Computed values

hexagonal Mo4Co3 (P6/mmm); r²SCAN; site moments (Co) 1.67 μB
RbKRuF6 (P312); r²SCAN; site moments (Ru) 1.19 μB
orthorhombic HfBe (Cmcm); r²SCAN; site moments (Hf) 0.11 μB
monoclinic Tl3CrSb2Te6 (C2/m); r2SCAN+rVV10; site moments (Cr) 3.20 μB; site moments (Sb) 0.04 μB